{"formula": "Sc7Ti2TaN10 (scandium titanium tantalum nitride)", "sg": "C2/m, monoclinic", "case": "(31-4) surface", "xc": "DFT (r2SCAN)", "work function Φ [eV]": 2.3}
{"formula": "MgPdAs", "sg": "I4/mmm", "case": "(001) surface", "xc": "DFT (PBEsol)", "work function Φ [eV]": 3.7}
{"formula": "Po2Te3", "sg": "R-3m", "case": "(11-20) surface", "xc": "r²SCAN+rVV10", "work function Φ [eV]": 4.5}
{"formula": "Zr2Mo2C3 (zirconium molybdenum carbide)", "sg": "C2/m, monoclinic", "case": "(001) surface", "xc": "DFT (r2SCAN)", "work function Φ [eV]": 4.0}
{"formula": "nevskite (BiSe)", "case": "(0001) surface", "xc": "r²SCAN+rVV10", "work function Φ [eV]": 4.9}
{"formula": "TaPo2Te3", "sg": "Cmcm, orthorhombic", "case": "(010) surface", "xc": "r²SCAN+rVV10", "work function Φ [eV]": 4.3}
{"formula": "BaPd4Sb4 (barium palladium antimonide)", "sg": "Cmcm, orthorhombic", "case": "(112) surface", "xc": "DFT (r2SCAN)", "work function Φ [eV]": 4.0}
{"formula": "ScS (scandium sulfide)", "sg": "P6_3/mmc, hexagonal", "case": "(10-12) surface", "xc": "r²SCAN+rVV10", "work function Φ [eV]": 2.9}
{"formula": "Zr2O (zirconium oxide)", "sg": "Pnnm, orthorhombic", "case": "(101) surface", "xc": "DFT (r2SCAN)", "work function Φ [eV]": 3.3}
{"formula": "MoP", "sg": "P-6m2", "case": "(11-22) surface", "xc": "DFT (r2SCAN)", "work function Φ [eV]": 4.5}
{"formula": "NiCuSi (nickel copper silicide)", "sg": "P6_3/mmc, hexagonal", "case": "(10-13) surface, treated as non-magnetic", "xc": "DFT (r2SCAN)", "work function Φ [eV]": 4.8}
{"formula": "full-Heusler Ru2TiGe", "case": "(311) surface", "xc": "DFT (r2SCAN)", "work function Φ [eV]": 3.6}
{"formula": "Ni2AlTe (nickel aluminum telluride)", "sg": "P4/nmm, tetragonal", "case": "(001) surface", "xc": "r²SCAN+rVV10", "work function Φ [eV]": 4.7}
{"formula": "WRe", "sg": "P4/nmm", "case": "(211) surface", "xc": "DFT (r2SCAN)", "work function Φ [eV]": 4.4}
{"formula": "V6IrSi", "sg": "Pm-3", "case": "(211) surface", "xc": "DFT (r2SCAN)", "work function Φ [eV]": 4.3}
{"formula": "Sc2Hf3Si3C", "sg": "P6_3/mcm, hexagonal", "case": "(11-22) surface", "xc": "DFT (r2SCAN)", "work function Φ [eV]": 3.6}
{"formula": "BiP", "sg": "C2/m", "case": "(001) surface", "xc": "DFT (PBEsol)", "work function Φ [eV]": 4.2}
{"formula": "Co2NiB", "sg": "Pnma", "case": "(111) surface", "xc": "DFT (r2SCAN)", "work function Φ [eV]": 4.5}
{"formula": "Y2AsN", "sg": "R-3m, rhombohedral", "case": "(10-14) surface", "xc": "DFT (r2SCAN)", "work function Φ [eV]": 3.6}
{"formula": "AlB2-type TaB2", "case": "(10-11) surface", "expt.": "TaB2 (P6/mmm): work function 4.09 eV (298 K)", "xc": "DFT (r2SCAN)", "work function Φ [eV]": 4.4}
{"formula": "Ti2VW", "sg": "F-43m", "case": "(110) surface", "xc": "DFT (r2SCAN)", "work function Φ [eV]": 4.2}
{"formula": "MgRhGa", "sg": "P-3m1", "case": "(10-13) surface", "xc": "DFT (r2SCAN)", "work function Φ [eV]": 3.7}
{"formula": "intermetallic Pt4HgZn3", "sg": "P4/nmm, tetragonal", "case": "(001) surface", "xc": "DFT (r2SCAN)", "work function Φ [eV]": 4.6}
{"formula": "Fe2NiSi (iron nickel silicide)", "sg": "Fm-3m, cubic", "case": "(100) surface", "xc": "DFT (r2SCAN)", "work function Φ [eV]": 4.4}